Cs2PtF6 in Fm-3m, (110) surface, 12.7 Å film by PBEsol => ionization energy 6.48 eV
SnCa3Se4(110) in P4/mmm, tetragonal, 5.9 Å thick layer by LDA => ionization energy 4.43 eV
BaHAt(100) in P4/nmm, tetragonal, 7.1 Å thick layer by HSEsol => ionization energy 5.22 eV
Li2TeF6(10-10) in P-31m, trigonal, 13.1 Å thick layer by r2SCAN => ionization energy 6.15 eV
Ag2CaS2(11-20) in P-3m1, trigonal, 4.1 Å thick layer by LDA => ionization energy 5.02 eV
VRb2F2Cl4(110) in C2/m, monoclinic, 11.2 Å thick layer by HSEsol => ionization energy 7.61 eV
BiAs3S6 in P21/m, monoclinic, sheet, 1 layer thick by optB86b-vdW => ionization energy 5.42 eV
Sc2BiSe in R3m, (11-20) surface, 7.8 Å film by MS-PBEl => ionization energy 3.68 eV
lithium azide (LiN3) in C2/m, monoclinic, (010)-oriented surface, 8.2 Å thick layer by HISS => ionization energy 7.03 eV
CsClF6(11-20) in R-3m, rhombohedral, 5.7 Å thick layer by HSE06 => ionization energy 8.66 eV
MgCaF4(010) in C2/c, monoclinic, 10.8 Å thick layer by PBEsol => ionization energy 9.07 eV
SrSnS2 in Cm, (010) surface, 8.8 Å film by optB86b-vdW => ionization energy 3.80 eV
GaCaI3(110) in C2/m, monoclinic, 12.9 Å thick layer by HSEsol => ionization energy 6.39 eV
CdGeN2 in I-42d, (110) surface, 8.6 Å film by mTASK => ionization energy 5.33 eV
manganese(II) fluorosulfate in P-3, trigonal, sheet, 1 layer thick by LDA+U => ionization energy 7.08 eV
Ag2SnTe3 in Cmc21, (100) surface, 6.7 Å film by r2SCAN => ionization energy 5.37 eV